DFT results

| Crystal | Symmetry | System | Functional | Result | observed |
|---|---|---|---|---|---|
| CuAu-ordered InGaSb2 | P-4m2 | +1% biaxial strain in the (001) plane | LDA | energy relative to the unstrained cell 1.107 meV/atom; mean in-plane stress, positive in tension 0.701 GPa | - |
| Cd2BiAsTe6 | P31m | - | MACE-MPA-0 (machine-learned potential) | elastic constant C44 6.73 GPa | - |
| chalcopyrite zinc germanium arsenide | - | - | HSE06@PBE | theoretical band gap 0.9 eV | band gap = 1.15 eV |
| MgZnSi2As4 | I-4 | -3.6% uniaxial strain along [110] | HSE06@PBE | theoretical band gap 1.7 eV | - |